First-principles data

Formula  Space group  System  Functional  Calculated E<sub>gap</sub> [eV]  lab value
LiZn<sub>2</sub>GaO<sub>4</sub>  I-42m  -  DFT-HSE06  3.57  -
GeTe<sub>3</sub>  P4/mmm  -  DFT-PBEsol  0.00  -
laurite (ruthenium(IV) sulfide)  -  -  rev-vdW-DF2  0.51  band gap 1.4 eV (laurite, approximate value)
SnPt<sub>2</sub>S<sub>3</sub>Se<sub>3</sub>  P3m1  -0.8% equibiaxial strain in (0001)  GW (G₀W₀@PBEsol)  1.12  -
MgY2Se4  Aem2  -  B3PW91  3.39  -
Sr2HgSn  Fm-3m  -  DFT-HSE06  0.50  -
TaAg<sub>8</sub>  I4/mmm  -  mTASK  0.00  -
C<sub>14</sub>H<sub>8</sub>Se<sub>2</sub>  Pbca  under 1 GPa pressure  HISS  3.43  -
Ca<sub>2</sub>NCl (calcium nitride chloride)  R-3m  -  DFT (LDA)  2.22  -
C<sub>3</sub>H<sub>5</sub>N<sub>3</sub>O<sub>4</sub>  Cc  under 6 GPa pressure  mBJ  3.97  -
ZrO2  Pca21  +1.5% biaxial strain in the (010) plane  revTPSS  3.99  unstrained ZrO2 (phase not stated): band gap 5.8 eV (indirect)
NbNi4  I4/m  -  HISS+SOC  0.00  -